Computed values

DFT (r2SCAN) run on amorphous Ga-Zn oxide (Ga:Zn = 2:1), O atom (bonded to 3 Ga; 2.91 Å from the defect) at an O vacancy holding one H (charge -1; as H on metal; the missing O was bonded to 2 Ga and 2 Zn; nearest metals Ga at 1.1 Å, Ga at 1.7 Å, Zn at 2.5 Å, Ga at 3.2 Å and Zn at 3.4 Å) (remark: not checked against measurements; a learned potential made the glass; metals trap two of the electrons, and in HSE06 such forms are almost never as stable as charge +1; includes a lasting rearrangement of the glass; without the cell's charged background, about 0.2 eV higher per unit of positive charge; with the core hole its sign may differ) finished: initial-state contribution to the O 1s binding energy shift from the average over O atoms in the defect-free film = -0.22 eV, initial-state O 1s core-level binding energy shift relative to the same atom in the defect-free structure = 0.41 eV
DFT (r2SCAN) run on indium zinc oxide (amorphous, 1 In per 5 Zn), O atom (neighbours Zn at 1.95 Å (which has 4 O), Zn at 1.96 Å (4 O), Zn at 2.06 Å (4 O), Zn at 2.10 Å (4 O)), defect-free quenched configuration #2 (remark: not checked against measurements; a learned potential made the glass) finished: initial-state contribution to the O 1s binding energy shift from the average over O atoms in the defect-free film = 0.38 eV
DFT (r2SCAN) run on a-InGaZnO4 (low density, 5.53 g/cc), O atom (bonded to 1 Ga and 2 Zn; 2.88 Å from the defect) at an O vacancy (charge 0; the missing O was bonded to 1 Ga and 2 Zn; nearest metals Zn at 1.7 Å, Ga at 1.9 Å, Zn at 2.5 Å, Zn at 3.3 Å and Ga at 3.8 Å) (remark: not checked against measurements; a learned potential made the glass; it may ionize in a larger cell; with the core hole its sign may differ) finished: initial-state contribution to the O 1s binding energy shift from the average over O atoms in the defect-free film = -0.72 eV, initial-state O 1s core-level binding energy shift relative to the same atom in the defect-free structure = -0.12 eV
DFT (r2SCAN) run on indium gallium oxide (amorphous, 2 In per 1 Ga), O atom (neighbours In at 2.14 Å (which has 7 O), In at 2.15 Å (5 O), In at 2.21 Å (6 O), In at 2.41 Å (6 O); 2.91 Å from the defect) at an O vacancy holding two H (charge 0; as two H on metals; the missing O was bonded to 4 In; nearest metals In at 2.1 Å, In at 2.2 Å, In at 2.6 Å, In at 2.6 Å and In at 3.5 Å) (remark: not checked against measurements; a learned potential made the glass; with the core hole its sign may differ) finished: initial-state contribution to the O 1s binding energy shift from the average over O atoms in the defect-free film = -0.07 eV, initial-state O 1s core-level binding energy shift relative to the same atom in the defect-free structure = 0.74 eV
DFT (r2SCAN) run on amorphous 1:1:4 indium-gallium-zinc oxide, O atom (bonded to 2 In, 1 Ga and 1 Zn; 3.94 Å from the defect) at interstitial H (charge -1; as a hydroxyl; nearest metals Zn at 2.4 Å, Zn at 2.4 Å, Ga at 3.1 Å, In at 3.4 Å and Ga at 3.4 Å) (remark: not checked against measurements; a learned potential made the glass; metals trap two of the electrons, and in HSE06 such forms are almost never as stable as charge +1; without the cell's charged background, about 0.2 eV higher per unit of positive charge; with the core hole its sign may differ) finished: initial-state contribution to the O 1s binding energy shift from the average over O atoms in the defect-free film = -0.17 eV, initial-state O 1s core-level binding energy shift relative to the same atom in the defect-free structure = 0.02 eV
DFT (r2SCAN) run on indium zinc oxide (amorphous, 2 In per 1 Zn), O atom (bonded to 3 In; 1.80 Å from the defect) at interstitial H (charge +1; as a hydroxyl; nearest metals Zn at 2.3 Å, In at 2.6 Å, In at 2.6 Å, Zn at 2.6 Å and In at 2.9 Å) (remark: not checked against measurements; a learned potential made the glass; without the cell's charged background, about 0.2 eV higher per unit of positive charge; with the core hole its sign may differ) finished: initial-state contribution to the O 1s binding energy shift from the average over O atoms in the defect-free film = 0.35 eV, initial-state O 1s core-level binding energy shift relative to the same atom in the defect-free structure = 0.49 eV
DFT (r2SCAN) run on amorphous 5:1:3 indium-gallium-zinc oxide, O atom (bonded to 2 In and 1 Ga; 3.47 Å from the defect) at an O vacancy (charge +2; the missing O was bonded to 2 In and 2 Zn; nearest metals In at 2.4 Å, Zn at 2.5 Å, Zn at 2.5 Å, In at 2.7 Å and Zn at 3.0 Å) (remark: not checked against measurements; a learned potential made the glass; without the cell's charged background, about 0.2 eV higher per unit of positive charge; with the core hole its sign may differ) finished: initial-state contribution to the O 1s binding energy shift from the average over O atoms in the defect-free film = 0.07 eV, initial-state O 1s core-level binding energy shift relative to the same atom in the defect-free structure = -0.10 eV
DFT (r2SCAN) run on amorphous 4:2:3 indium-gallium-zinc oxide, O atom (bonded to 1 Ga and 2 Zn; 3.10 Å from the defect) at an O vacancy holding one H (charge -1; as H on metal; the missing O was bonded to 2 In and 2 Zn; nearest metals Zn at 1.8 Å, Zn at 1.9 Å, In at 2.1 Å, In at 2.5 Å and Zn at 3.6 Å) (remark: not checked against measurements; a learned potential made the glass; it may ionize in a larger cell; metals trap two of the electrons, and in HSE06 such forms are almost never as stable as charge +1; without the cell's charged background, about 0.2 eV higher per unit of positive charge; with the core hole its sign may differ) finished: initial-state contribution to the O 1s binding energy shift from the average over O atoms in the defect-free film = -0.14 eV, initial-state O 1s core-level binding energy shift relative to the same atom in the defect-free structure = 0.24 eV
DFT (r2SCAN) run on indium gallium oxide (amorphous, 1 In per 1 Ga), O atom (neighbours Ga at 1.90 Å (which has 4 O), Ga at 1.92 Å (5 O), In at 2.07 Å (5 O)), defect-free quenched configuration #1 (remark: not checked against measurements; a learned potential made the glass) finished: initial-state contribution to the O 1s binding energy shift from the average over O atoms in the defect-free film = -0.07 eV
DFT (r2SCAN) run on amorphous 1:1:2 indium-gallium-zinc oxide, O atom (of a hydroxyl; neighbours Zn at 2.05 Å (which has 5 O), Zn at 2.06 Å (4 O), In at 2.37 Å (5 O); H at 0.966 Å; 0.97 Å from the defect) at interstitial H (charge +1; as a hydroxyl; nearest metals Zn at 2.5 Å, Zn at 2.6 Å, In at 2.8 Å, Zn at 2.8 Å and Zn at 2.9 Å) (remark: not checked against measurements; a learned potential made the glass; without the cell's charged background, about 0.2 eV higher per unit of positive charge; with the core hole its sign may differ) finished: initial-state contribution to the O 1s binding energy shift from the average over O atoms in the defect-free film = 1.07 eV, initial-state O 1s core-level binding energy shift relative to the same atom in the defect-free structure = 1.82 eV
DFT (r2SCAN) run on amorphous In-Zn oxide (In:Zn = 1:1), O atom (bonded to 4 Zn; 2.92 Å from the defect) at interstitial H (charge +1; as a hydroxyl; nearest metals Zn at 2.5 Å, In at 2.6 Å, In at 2.6 Å, Zn at 2.6 Å and Zn at 2.9 Å) (remark: not checked against measurements; a learned potential made the glass; includes a lasting rearrangement of the glass; without the cell's charged background, about 0.2 eV higher per unit of positive charge; with the core hole its sign may differ) finished: initial-state contribution to the O 1s binding energy shift from the average over O atoms in the defect-free film = 0.38 eV, initial-state O 1s core-level binding energy shift relative to the same atom in the defect-free structure = 0.00 eV
DFT (r2SCAN) run on gallium zinc oxide (amorphous, 1 Ga per 2 Zn), O atom (bonded to 3 Zn; 3.21 Å from the defect) at an O vacancy holding two H (charge 0; as two H on metals; the missing O was bonded to 1 Ga and 3 Zn; nearest metals Zn at 1.6 Å, Ga at 1.9 Å, Zn at 1.9 Å, Zn at 3.0 Å and Zn at 3.2 Å) (remark: not checked against measurements; a learned potential made the glass; with the core hole its sign may differ) finished: initial-state contribution to the O 1s binding energy shift from the average over O atoms in the defect-free film = -0.34 eV, initial-state O 1s core-level binding energy shift relative to the same atom in the defect-free structure = 0.30 eV